Stillinger-Weber (force field) predicts that Zn3HgS4 [P63mc, No. 186] has a mixing enthalpy with respect to P63mc ZnS and P63mc HgS of 7.703 meV per atom.
Stillinger-Weber (force field) gives ZnHgS2 [Pmc21, No. 26] a mixing enthalpy with respect to P63mc ZnS and P63mc HgS of 11.28 meV per atom.